DFT results

PBE+D3(BJ) run on epsilon-InSe, -0.8% biaxial strain in the (0001) plane finished: E_strained − E_unstrained = 0.891 meV/atom, average in-plane normal stress (+ tensile, − compressive) = -0.609 GPa
rev-vdW-DF2 run on CdGeS2 in I4/mcm, +3.6% biaxial strain in the (001) plane finished: volume per atom = 27.7 Å3/atom
DFT (r2SCAN) run on AlB2-type TaB2 finished: average DOS within approximately ±0.2 eV of the Fermi level = 0.319 states/eV per atom, mean magnitude of the group velocity on the Fermi surface = 9.109 10⁵ m/s
DFT (PBE) run on S1 Se1 Sn1, two-dimensional structure, -0.75% uniaxial strain in its plane, at right angles to a shortest lattice vector (remark: doubtful) finished: VBM depth below vacuum = 6.35 eV
HSE06@PBE run on F2 Li1 Rb1 in C2/c, No. 15, +1.6% uniaxial strain along [100] finished: calculated minimum direct band gap = 8.607 eV
MACE-MPA-0 (machine-learned potential) run on Al3 Lu1 O6 in R3, No. 146 finished: G_VRH = 101.2 GPa, Hill Young's modulus EH = 258.2 GPa, C11 = 368.9 GPa, C12 = 161.2 GPa, C13 = 97.53 GPa, C33 = 303.0 GPa
DFT (PBE) run on Pt3Se4Te2 in P-3m1, P-3m1 order with 33% unlike pairs (remark: doubtful: it includes the strain energy of another functional's geometry) finished: ΔEf = -0.35 eV/atom
DFT (PBE) run on Hf1 S4 Zr1 in P2/m, No. 10, -2% biaxial strain in the (100) plane finished: harmonic mean of the directional hole effective masses = 0.392 m_0
DFT (PBE) run on CaBe2As2 in P-3m1 finished: lowest zone-center optical phonon frequency (negative if imaginary) = 81.77 cm^-1, average high-frequency dielectric constant = 10.43, directionally averaged long-wavelength refractive index = 3.229
DFT (PBEsol) run on Al1 In1 N7 Sc5 in Cm, No. 8 finished: volume per atom = 11.0 Å3/atom
DFT (PBE) run on Au2 In1 Sb1 in P-6m2, No. 187 finished: ρ = 11.06 g/cm3, ⟨dNN⟩ = 2.854 Å, lattice parameter a = 4.403 Å, cell parameter along the c axis = 5.639 Å, average distance from the Au site to its 8 nearest neighbors = 2.885 Å
DFT (PBEsol) run on Ba2 O6 Pb1 Ti1 in Amm2, No. 38 (remark: doubtful: it includes the strain energy of another functional's geometry) finished: ΔEf = -2.51 eV/atom